HSE06 ΔSCF on r2SCAN+rVV10 geometries run on bare monoclinic HfO2(001), Cl atom (bonded to 2 Hf of the surface) of reacted AlCl3 (split into AlCl2 (on Hf and O) and Cl (on Hf)), coverage 0.95 per nm² (remark: not checked against measurements; the surface is metastable, as it has a lower form; other products may be lower) finished: EB(Cl 2p3/2) − EB(Cl 2p3/2, Cl bonded to Al in AlCl₃ gas) = -1.56 eV